First-principles data

formula; space group; system; theory; remark; result
monoclinic CaGeTeSe; P2/m, no. 10; -; GLLB-SC; -; conduction-band effective mass 0.26 m₀
orthorhombic AgCuSr₂F₈; Fmmm, no. 69; -; PBEsol; doubtful: two programs disagree under PBEsol; theoretical band gap E_g 0.33 eV
HfMo2TiN2; Pm; on the lattice of HfZr2TiN2; r2SCAN; -; "mean distance to the closest neighbouring atom 2.182 Å; mean Mo-site bond distance (CN = 3) 2.216 Å"
rhombohedral Al₄N₂PAs; R3m, no. 160; -; MACE-MPA-0 (machine-learned potential); -; volume 15.6 Å³ per atom
YScGe2O7; C2; -1.6% biaxial strain in the (001) plane; HSE06; without LO-TO splitting; highest Γ-point phonon frequency 955 cm^-1
monoclinic Zn₂As₂O₇; C2/c, no. 15; -; SevenNet-0 (machine-learned potential); -; volume 13.3 Å³ per atom
tetragonal Sn₄AuCo; P4/mmm, no. 123; -; LDA; -; formation energy -0.15 eV per atom
cubic MgCuRhSc; F4̄3m, no. 216; -; HSE06; without LO-TO splitting; highest Γ-point phonon frequency 286 cm^-1